Computed values

Al2O3 (amorphous, 7.2 surface F per nm²), surface Al atom (bonded to F and 3 O, and to 2 F of the adsorbate; 3.4 Å below the adsorbate-free surface's top heavy atom) beside intact adsorbed SiF4, coverage 0.90 per nm² | r²SCAN+rVV10 (remark: one small patch, and a learned potential made the glass; the surface is metastable, as it has a lower form; at best metastable, as a reacted form is lower; a bond of the surface opens) | interatomic distance between bonded Al and F atoms: 1.76 angstrom | shortest Al–O bond: 1.80 angstrom | longest Al-O bond distance: 1.87 angstrom | minimum Al–F bond distance to the adsorbed species: 1.98 angstrom | d_max(Al–F_ads): 2.00 angstrom